First-principles data

We ran HSE06 on orthorhombic Sr2Pb2SiGe (Pmn2_1, No. 31) and found that its calculated bandgap is 0.0 eV.

We ran HSE06 on a (110)-oriented surface of tetragonal intermetallic RhNi3Al4 (P4/mmm, No. 123) (4.1 Å film) and found that its WF is 4.8 eV.